* InGaAlSb2As (space group Pm, No. 6), As_Sb^{0} (site 2 of 4), 24-atom cell: r2SCAN mean outward shift of the defect site's first shell of neighbours -0.121 Å, largest shift of a host atom 0.146 Å
* HfZr2TiO8 (space group I-42m, No. 121), V_Zr^{0}, 24-atom cell: r2SCAN mean outward shift of the defect site's first shell of neighbours 0.213 Å, largest shift of a host atom 0.307 Å